DFT results

With AM05, we obtain for InAl3As4 (I4/mmm) a DOS near E_F (about ±0.2 eV) of 0.481 states/eV per atom.

With DFT (LDA), we obtain for PbCdSSe (P6_3mc) (pressure: 1 GPa) an average volume per atom of 26.1 Å^3/atom.